DFT results

Formula  Symmetry  System  Functional  Remark  Result
bare W(110)  -  reaction Mo(NtBu)2(NMe2)2 → Mo(NtBu)(NMe2)2* + NtBu* (Mo(NtBu)2(NMe2)2 = bis(tert-butylimido)bis(dimethylamido)molybdenum) at a full inhibitor layer of acetylacetone (enol) (bound by Hacac → C5H7O2* + ½ H2; 2.7 per nm²), 1.48 nm² cell, gas at 10 Pa  transition-state theory on rev-vdW-DF2//r²SCAN+rVV10  not checked against measurements; from a constrained structure, not a true saddle; the final products' energy is unknown; with estimated vibrations  log10 of the net rate per site in s⁻¹, ignoring competing reactions (150 °C) -100.1; log10 of the net rate per site in s⁻¹, ignoring competing reactions (250 °C) -82.3; log10 of the net rate per site in s⁻¹, ignoring competing reactions (350 °C) -70.1
the gas-phase dissociation MoH4 → MoH3 + H  -  -  ωB97M-V//ωB97X-D3(BJ)  not checked against measurements  bond dissociation energy at 0 K 2.45 eV
m-HfO2  -  La_Hf–Va_O complex, charge 0, spin 1/2, on the O site with 3 Hf at a mean 2.08 Å, about C1 symmetry, nucleus: O with 4 Hf at 2.15 to 2.29 Å, 2.17 Å from the atom with the most spin  r²SCAN on HSE06 geometries  in a test radical the isotropic part was over 25% off the all-electron value  isotropic ¹⁷O hyperfine coupling a -22.7 MHz; axial ¹⁷O hyperfine coupling b (A∥ = a + 2b) -5.87 MHz
bare GaAs(110)  -  surface Ga atom (bonded to 3 As, and to N of the adsorbate; 0.2 Å below the adsorbate-free surface's top heavy atom) beside intact adsorbed SiMe3(NMe2), coverage 0.74 per nm²  r²SCAN ΔSCF on r²SCAN+rVV10 geometries  its lab check passed, but had no case like this  core-level Ga 2p3/2 binding-energy shift (relative to the substrate's own line) 0.12 eV; initial-state part of the Ga 2p3/2 shift (relative to the substrate's own line) -0.15 eV; final-state (screening) part of the Ga 2p3/2 shift (relative to the substrate's own line) 0.27 eV
Si-alloyed SrHfO3 perovskite with 1 Si on the Hf sublattice per 8 formula units  -  monodomain R-3 crystal, stress-free lattice, a ≤ b ≤ c in the pseudocubic frame, fixed-strain values at 0 K  r²SCAN+rVV10 with PBEsol's Born charges and ε∞  this method missed its lab check  mean static permittivity 34.3; static permittivity along a 34.3; static permittivity along b 34.3; static permittivity along c 34.3
polar orthorhombic (Pca21) ZrO2 with K on 6.25% of the cation sites and compensating vacancies on 4.69% of the O sites  -  stress-free, one quasi-random Zr30K2O61 cell  DFT (PBEsol)  not checked against measurements; a more distorted form of the stress-free polar phase is lower  mean optical permittivity 5.31
amorphous InGaZnO4  -  Zn atom (bonded to 4 O; 1.94 Å from the defect) at an O vacancy (charge +2; the missing O was bonded to 2 Ga and 1 Zn; nearest metals Ga at 1.6 Å, Zn at 1.9 Å, Zn at 2.5 Å, Ga at 2.8 Å and Zn at 3.1 Å)  LAK on r²SCAN geometries  such values missed their lab check; a learned potential made the glass; includes a lasting rearrangement of the glass  quadrupole coupling C_Q of ⁶⁷Zn -20.2 MHz
orthorhombic IrSi (iridium silicide)  Pnma, No. 62  unsupported 1.11-nm-thick nanosheet with (100) faces, made, slab of 12 atomic planes cleaved to leave Si 1.00 Å above the underlying Ir plane on each face, conduction along [010] at 300 K  PBEsol + non-self-consistent spin-orbit coupling on rescaled r²SCAN geometries  not checked against measurements  ballistic conductance per width 8.01 G₀/nm; ballistic conductance per cross-sectional area 0.561 ×10¹⁵ S/m²; ratio to the bulk's ballistic conductance per area 0.826; ratio to the bulk's conductivity (at the same constant relaxation time) 0.469
hexagonal AlN (aluminum nitride)  P63mc, No. 186  substitutional In solute on the Al site at the (0001) deformation fault (I2), charge state 0  HSE06 on r²SCAN geometries  not checked against measurements  segregation energy (on the site nearest the fault plane, negative if bound) -0.182 eV
conversion of HF and Ge(OH)2(OGeH3)2 to GeH3(OH) and GeF(OH)2(OGeH3) in an aqueous medium  -  purely implicit solvation in pure water, undissociated molecules at 1 M  ωB97M-V/C-PCM//B3LYP-D4  checked against only a few measurements  Gibbs energy of reaction at 25 °C -19.9 kJ/mol
reversible dissociation of CH3N5(aq) to CH2N5⁻(aq) and H⁺(aq)  -  ligand, in any protonation state: 5-aminotetrazolate  ωB97M-V/SMD//B3LYP-D4 with no outer waters and a literature proton hydration energy  this method missed its lab check; the method's mean absolute error on like measurements is 3.0 log units  pKa at 25 °C 7.3; standard Gibbs energy of reaction at 25 °C 41.5 kJ/mol
OH-covered Cu2O(100) (5.6 bridging OH per nm²), a model for native Cu oxide  -  reaction Ru(tmm)(CO)3 → C7H5O3Ru* + H* (by C-H scission; Ru(tmm)(CO)3 = tricarbonyl(trimethylenemethane)ruthenium), 1.43 nm² surface unit cell, gas-phase pressure of 10 Pa  transition-state theory on rev-vdW-DF2//r²SCAN+rVV10  this method missed its lab check on sticking probabilities; a by-product's leaving isn't counted; a lower path may exist; the product can fall back, so it assumes a further step that takes 1 s; with estimated vibrations  log10 of the net rate per site in s⁻¹, ignoring competing reactions (150 °C) -13.2; log10 of the net rate per site in s⁻¹, ignoring competing reactions (250 °C) -13.2; log10 of the net rate per site in s⁻¹, ignoring competing reactions (350 °C) -13.3; log10 of the net rate per site in s⁻¹, ignoring competing reactions (450 °C) -13.4